Formula, Space group, System, Method, Remark, Result
gas-phase dissociative ionization e⁻ + Y(MeCp) → Y + MeCp⁺ + 2 e⁻, -, -, r2SCAN-D4//ωB97X-D3(BJ), not checked against measurements; a ground state's spin is unsure; an atom's spin-orbit lowering may be too small, thermochemical threshold energy at 0 K 11.45 eV
oxidative addition reaction Ni(CO)3 + H2 → NiH2(CO)3 in the gas phase, -, -, PBE0-D3(BJ)//ωB97X-D3(BJ), the same calculation in ωB97M-V missed its lab check on activation energies, "transition-state enthalpy at 298 K (relative to the separated reactants, singlet path, step 2 of 2) 141.7 kJ/mol"
amorphous In2O3, -, "In atom (bonded to 5 O at 2.06 to 2.17 Å), defect-free, quenched sample 1", HSE06 on r2SCAN geometries, "such values missed their lab check, which had only other elements; a learned potential made the glass; the sign means little, as η is near 1", quadrupole coupling C_Q of ¹¹⁵In 128 MHz
"model SiOCH: methylated a-SiO2, 2.8 Si-CH3 nm⁻², 1.4 OH nm⁻²", -, "reaction OH* + triazole → C2H2N3* + H2O (triazole = 1,2,4-triazole), lateral cell area: 1.45 nm²", HSE06-D3(BJ)//r2SCAN+rVV10, not checked against measurements; one patch of a glass that a learned potential made; the slab may have a lower form, reaction energy (from the separated reactants to the adsorbed products) 0.21 eV; reaction energy (from the separated reactants to the separated products) 0.36 eV; desorption energy of the gaseous product 0.15 eV
amorphous InGaZnO4, -, "O atom (neighbours Ga at 1.85 Å (which has 4 O), In at 2.08 Å (3 O), In at 2.26 Å (6 O); 3.91 Å from the defect) at an O vacancy holding one H (charge -1; as H on metal; the missing O was bonded to 1 In and 3 Zn; nearest metals Zn at 1.7 Å, Zn at 1.9 Å, Zn at 2.6 Å, In at 3.1 Å and Ga at 3.3 Å)", DFT-r2SCAN, "such values missed their lab check; a learned potential made the glass; metals trap two of the electrons, and in HSE06 such forms are almost never as stable as charge +1", quadrupole coupling C_Q of ¹⁷O -3.12 MHz; field-gradient asymmetry η 0.70
2-atom platinum nucleus on the clean GaAs(110) surface, -, "most stable structure found, including reactions with the surface", DFT-PBEsol, "the same calculation in r2SCAN+rVV10 missed its lab check; an atom lies within the surface; it reacts with the surface, and a lower structure may well be missing", binding energy per atom against isolated adatoms (positive if bound) 0.04 eV; energy per atom relative to the bulk metal 0.74 eV
beta-Ga2O3, -, "migration of the copper interstitial, path: the lowest for long-range travel along one line, charge +2", DFT-r2SCAN, a rival form or path lies close; the supercell may bias an open shell's anisotropy; not checked against measurements, lowest principal value of the saddle's elastic dipole less the ground state's orientation average (positive if it expands the crystal) -12.3 eV; middle principal value of the saddle's elastic dipole less the ground state's orientation average (positive if it expands the crystal) 3.2 eV; highest principal value of the saddle's elastic dipole less the ground state's orientation average (positive if it expands the crystal) 4.2 eV
"dissociative electron ionisation of an isolated CrO2H2 molecule giving neutral Cr(O)H2, O⁺ and 2 outgoing electrons", -, -, ωB97M-V//ωB97X-D3(BJ), "not checked against measurements; unsure, as CCSD(T) disagrees; the double hybrid and the other functionals disagree", thermochemical threshold energy at 0 K 18.22 eV
S at the Σ3 (111)[1-10] symmetric tilt grain boundary in bcc Mo, -, one solute atom per 0.69 nm², RPBE, only its sign in r2SCAN was checked against measurements, Rice-Wang change in the work of separation per solute atom (negative if embrittling) (solute at its most stable site on either fracture surface) -2.03 eV
Σ53 (720)[001] symmetric tilt grain boundary in diamond-cubic Si, -, -, DFT-r2SCAN, not checked against measurements, "work of separation to the crystal's plain, relaxed faces 2.59 J/m²; work of cleaving the perfect crystal on the boundary's planes 3.21 J/m²"
the reaction SiFCH3* → CH3* + SiF* on Si-terminated CoSi2(111), -, -, harmonic transition-state theory on RPBE//rev-vdW-DF2, -, "log10 of the forward rate constant in s⁻¹ (200 °C) -2.6; log10 of the forward rate constant in s⁻¹ (300 °C) 0.1; log10 of the forward rate constant in s⁻¹ (400 °C) 1.9; log10 of the backward rate constant in s⁻¹ (300 °C, per site at unit coverages) 1.0"
aqueous oxidation of the Si-C bond of Si(OH)3-CH2SiH3 (a cluster model of SiC or SiCO) by H2O2 with F⁻, -, "1 mol dm⁻³ preassociated etchant, 3 further water molecules treated explicitly, oxidation in more than one elementary step", PBE0-D3(BJ)/SMD//B3LYP-D4, this method missed its lab check, "Gibbs energy barrier at 25 °C (largest rise from the reactants or any minimum reached first) 147.5 kJ/mol; log10 of the Eyring rate per bond in s⁻¹ (25 °C, 1 mol/L of preassociated etchant) -13.1"
clean (110) surface of tungsten, -, "CF3C2H4SH adsorbed, lateral cell area: 1.13 nm²", r2SCAN+rVV10, -, shortest distance from the molecule's S to the surface's W 2.42 Å; net Bader charge of the adsorbed molecule -0.23 e
"RuAl (110) surface, bare before adsorption, with 23.9 × 10¹⁴ H atoms/cm² adsorbed", -, lateral cell area of 1.00 nm², rev-vdW-DF2//r2SCAN+rVV10, r2SCAN+rVV10 missed its lab check on level shifts; r2SCAN+rVV10's magnetism here may be an artefact, work function 4.79 eV; change in work function from the unmodified surface -0.14 eV
monoclinic HfO2, P21/c, "La on Hf's site next to a vacancy of O, charge +2, spin 1/2, on the O site with 3 Hf at a mean 2.08 Å, about C1 symmetry, nucleus: O with 3 Hf at 2.04 to 2.14 Å, 2.77 Å from the atom with the most spin", PBEsol on HSE06 geometries, -, isotropic ¹⁷O hyperfine coupling a -4.40 MHz; axial ¹⁷O hyperfine coupling b (A∥ = a + 2b) -10.1 MHz; quadrupole coupling eQVzz/h of ¹⁷O -0.95 MHz; net spin on the atom (in its Voronoi cell) 0.065 electrons
interstitial O in non-crystalline In-Zn oxide of metal ratio In:Zn = 2:1, -, "at a site where it rests at charge 0 as a peroxide ion, with O bonded to Zn at 2.02 Å, In at 2.31 Å, and O bonded to In at 2.12 Å, Zn at 2.15 Å, Zn at 2.16 Å, Fermi level at the conduction band minimum, against ½O2", DFT-r2SCAN, "a learned potential made the glass; not checked against measurements, and a related check on crystals missed; a single hole may be bound too weakly; one site in one model; a lower form of another sort isn't counted", formation energy (charge -1) 0.58 eV